Calculated properties

| Formula | Space group | Case | Method | Result |
|---|---|---|---|---|
| Br4C | I-42m, #121 | - | r2SCAN+D3(BJ) | median optical transition energy 9.039 eV |
| Cu2ZnSnS4 | Pmn21 | at 12 GPa | GAM | median optical transition energy 5.635 eV |
| chalcopyrite-type CuN2P | - | - | DFT (LDA) | median optical transition energy 7.455 eV |
| 2H delafossite AgAlO2 | - | - | DFT (LDA) | median optical transition energy 4.867 eV |
| BaSrNH | P63mc | - | HSE06+BSE | median optical transition energy 4.101 eV |
| MgAl2O4 spinel | Fd-3m | +0.75% uniaxial strain along [111] | r2SCAN-L | median optical transition energy 13.23 eV |
| GeO8SnZn4 | C2/m, #12 | - | DFT (r2SCAN) | median optical transition energy 9.739 eV |
| chalcopyrite CuGaSe2 | I-42d | -0.8% biaxial strain in the (110) plane | DFT-PBEsol | median optical transition energy 3.138 eV; strain-induced change in total energy 1.178 meV atom⁻¹; mean in-plane stress σ_∥ (positive = tensile) -1.046 GPa |